DFT results

We ran PBEsol on HSE06 geometries on the S-W pair (S_O–W_Hf) in m-hafnia (defect charge -1, S = 3/2, O position (3 × Hf, d_avg = 2.08 Å), ~C1 point symmetry) and found that its net spin on all the Hf atoms is 0.24 electrons, its net spin on all the O atoms is 0.68 electrons, its net spin on all the S atoms is 0.10 electrons and its net spin on all the W atoms is 1.99 electrons.